{"compound": "NiCoMo₂Si₂(112̄0) surface", "space_group": "R3m", "system": "5.8 Å film", "method": "DFT (r2SCAN)", "E_vac − E_F [eV]": 4.6}
{"compound": "RuTi₂Si₂", "system": "slab model of the (100) surface, about 9 Å thick (on the ordered crystal's own axes), with Ta for the outermost Ti", "method": "DFT (r2SCAN)", "E_vac − E_F [eV]": 4.4}
{"compound": "Al₇Ga₂W₂", "system": "slab model of the (010) surface, about 12 Å thick (on the ordered crystal's own axes), with Pb for the outermost Ga", "method": "hybrid DFT (HSE06)", "E_vac − E_F [eV]": 3.9}
{"compound": "PdSrP(112̄0) surface", "space_group": "P6̄m2", "system": "6.1 Å film", "method": "BLYP", "E_vac − E_F [eV]": 2.6}